Crystal  Symmetry  System  Method  Remark  Result
Al2InIr3 (110) surface  P4/mmm, tetragonal  8.4 Å slab  HSE  -  density of states within about 0.2 eV of the Fermi level 0.455 states/eV per atom
HfGe2BiO8 (100) surface  I-4m2, tetragonal  6.8 Å slab  r²SCAN  -  density of states within about 0.2 eV of the Fermi level 0.195 states/eV per atom
Ti4MnRh3  P4/mmm  (110) surface, 10.5 Å film  mBEEF  -  density of states within about 0.2 eV of the Fermi level 0.798 states/eV per atom
CuZrSiP (100) surface  P4/nmm, tetragonal  3.6 Å slab  DFT-LDA  -  density of states within about 0.2 eV of the Fermi level 0.426 states/eV per atom
Zn6Au3Ca2 (10-10) surface  P-62m, hexagonal  19.8 Å slab  r²SCAN  doubtful  density of states within about 0.2 eV of the Fermi level 0.380 states/eV per atom
ZnMg3Ca  P21/m, monoclinic  -  r²SCAN+D3(BJ)  -  density of states within about 0.2 eV of the Fermi level 0.476 states/eV per atom
PtIrGe2  P21/m, monoclinic  -  HSE  -  density of states within about 0.2 eV of the Fermi level 0.121 states/eV per atom
HfTaSe  P4/nmm  sheet, 2 layers  r²SCAN+D3(BJ)  -  density of states within about 0.2 eV of the Fermi level 0.567 states/eV per atom
Ir3ZrMg2 (010) surface  Cmmm, orthorhombic  20.1 Å slab  GGA-PBEsol  -  density of states within about 0.2 eV of the Fermi level 0.432 states/eV per atom
Ti2CoS4 (010) surface  C2/m, monoclinic  5.0 Å slab  GGA-PBEsol  -  density of states within about 0.2 eV of the Fermi level 0.641 states/eV per atom; spin polarisation near the Fermi level -28.64 %; largest spin moment on one atom 1.380 μB
Ni6Ir2Mn (001) surface  P-1, triclinic  21.6 Å slab  vdW-DF-C09  not the ground state  density of states within about 0.2 eV of the Fermi level 1.732 states/eV per atom; spin polarisation near the Fermi level -5.00 %; largest spin moment on one atom 2.839 μB
FeCo6Pd  P3m1  (11-20) surface, 3.8 Å film  GGA-PBEsol  -  density of states within about 0.2 eV of the Fermi level 1.216 states/eV per atom; spin polarisation near the Fermi level -67.34 %; largest spin moment on one atom 2.942 μB
InRh2Ba (10-10) surface  R-3m, rhombohedral  6.7 Å slab  DFT-LDA  -  density of states within about 0.2 eV of the Fermi level 0.979 states/eV per atom
Mn2Ge  P63/mmc, hexagonal  -  r²SCAN+SOC  -  density of states within about 0.2 eV of the Fermi level 0.445 states/eV per atom; largest spin moment on one atom 3.135 μB; largest orbital moment on one atom, in size 0.016 μB
La3P2S (11-20) surface  P-3m1, trigonal  8.4 Å slab  HSE  -  density of states within about 0.2 eV of the Fermi level 0.367 states/eV per atom
Au8Pd  -  (110) film, ~12 Å thick ({100} of the parent cubic lattice), outermost Au replaced by Pt  r²SCAN  -  density of states within about 0.2 eV of the Fermi level 1.022 states/eV per atom